Simulation summary

samarium-doped HfO2, antipolar orthorhombic phase (Pbca), 18.8% of cation sites doped, 4.69% of oxygen sites vacant as compensation, fully relaxed Hf26Sm6O61 supercell, one special quasi-random structure by r2SCAN+rVV10 (remark: a more distorted form of the stress-free antipolar phase is lower) -> effective coordination number of Sm 6.9, mean bond length of Sm 2.360 Å, effective coordination number of Hf 6.5, mean bond length of Hf 2.126 Å, effective coordination number of O 3.3, mean bond length of O 2.148 Å
antipolar orthorhombic (Pbca) ZrO2 with Sm on 18.8% of the cation sites and compensating vacancies on 4.69% of the O sites, stress-free, one quasi-random Zr26Sm6O61 cell by r2SCAN+rVV10 (remark: a more distorted form of the stress-free antipolar phase is lower) -> effective coordination number of Sm 6.9, mean bond length of Sm 2.362 Å, effective coordination number of Zr 6.5, mean bond length of Zr 2.139 Å, effective coordination number of O 3.3, mean bond length of O 2.163 Å
Hf0.5Zr0.5O2 in the tetragonal P42/nmc structure with Sm replacing 18.8% of the cations, charge-balanced by vacancies on 4.69% of the O sites, fully relaxed Hf13Zr13Sm6O61 supercell, one special quasi-random structure by r2SCAN+rVV10 (remark: the tetragonal cell is distorted, and is tetragonal only on average; nearer to cubic than to tetragonal) -> effective coordination number of Sm 7.4, mean bond length of Sm 2.382 Å, effective coordination number of Hf 6.7, mean bond length of Hf 2.131 Å, effective coordination number of Zr 6.7, mean bond length of Zr 2.158 Å
antipolar orthorhombic (Pbca) Hf0.5Zr0.5O2 with Sm on 12.5% of the cation sites and compensating vacancies on 3.12% of the O sites, stress-free, one quasi-random Hf14Zr14Sm4O62 cell by r2SCAN+rVV10 -> effective coordination number of Sm 6.8, mean bond length of Sm 2.339 Å, effective coordination number of Hf 6.6, mean bond length of Hf 2.126 Å, effective coordination number of Zr 6.6, mean bond length of Zr 2.144 Å
tetragonal (P42/nmc) Hf0.5Zr0.5O2 with Sm on 6.25% of the cation sites and compensating vacancies on 1.56% of the O sites, stress-free, one quasi-random Hf15Zr15Sm2O63 cell by r2SCAN+rVV10 (remark: the tetragonal cell is distorted, and is tetragonal only on average) -> effective coordination number of Sm 7.8, mean bond length of Sm 2.373 Å, effective coordination number of Hf 6.5, mean bond length of Hf 2.126 Å, effective coordination number of Zr 6.8, mean bond length of Zr 2.158 Å
HfO2 (polar orthorhombic Pca2₁) doped with Sm on 6.25% of the cation sublattice and charge-balanced by vacancies on 1.56% of O sites, fully relaxed Hf30Sm2O63 supercell, one special quasi-random structure by r2SCAN+rVV10 -> effective coordination number of Sm 6.4, mean bond length of Sm 2.316 Å, effective coordination number of Hf 6.7, mean bond length of Hf 2.129 Å, effective coordination number of O 3.4, mean bond length of O 2.134 Å